Calculated properties

r2SCAN gives tetragonal BaAu₂ZnGa [I4̄m2] a states at the Fermi level of 0.43 per eV per atom. r2SCAN gives hexagonal Zr₂Fe₃Rh [P6₃/mmc] a states at the Fermi level of 0.76 per eV per atom. r2SCAN predicts that tetragonal ordered BaMgSn₀.₅Si₀.₅ [P4mm] has a states at the Fermi level of 0.087 per eV per atom. r2SCAN predicts that orthorhombic Mg₈RhIr₂ [Immm] has a states at the Fermi level of 0.38 per eV per atom. r2SCAN gives tetragonal Ca₃Ga₂ [P4/mbm] a states at the Fermi level of 0.65 per eV per atom. r2SCAN gives tetragonal MoCr₅Ge₂ [P4̄m2] a states at the Fermi level of 0.70 per eV per atom. r2SCAN predicts that Sc8Ag2Zn [C2/m] has a states at the Fermi level of 0.41 per eV per atom. r2SCAN predicts that rhombohedral Y₂Rh₂Cu₁₅ [R3̄m] has a states at the Fermi level of 0.42 per eV per atom. r2SCAN gives orthorhombic Pd₂PtCu₄ [Immm] a states at the Fermi level of 0.36 per eV per atom. r2SCAN predicts that tetragonal EuLuPd₂ [P4/mmm] has a states at the Fermi level of 0.56 per eV per atom. r²SCAN+rVV10 gives monoclinic Tl₂UPuS₄ [P2/m] a states at the Fermi level of 0.32 per eV per atom. r2SCAN gives tetragonal Y₂Pd₄Pt₂B [I4/mmm] a states at the Fermi level of 0.49 per eV per atom. r2SCAN predicts that cubic CmO₂ [Fm3̄m] has a states at the Fermi level of 0.64 per eV per atom. r2SCAN predicts that orthorhombic HfNiRhIr [Pmmm] has a states at the Fermi level of 0.76 per eV per atom. r2SCAN predicts that orthorhombic Gd₂Ir₂Be [Immm] has a states at the Fermi level of 0.44 per eV per atom. r2SCAN gives monoclinic Ca₂NiN₂ [C2/m] a states at the Fermi level of 0.070 per eV per atom.